LiVOsGe in F-43m | MS-PBEl | hole mass (harmonic mean over directions) 0.530 m_e
hexagonal NaAcSbH in #187 | r2SCAN | hole mass (harmonic mean over directions) 0.750 m_e
Si5Sn in I-4m2 | PBEsol (remark: doubtful: the gap is so narrow that the bands may be inverted) | hole mass (harmonic mean over directions) 0.183 m_e
Zr2Ni2GaSb in I-42d | LDA+U (remark: doubtful: the gap is so narrow that the bands may be inverted) | hole mass (harmonic mean over directions) 0.476 m_e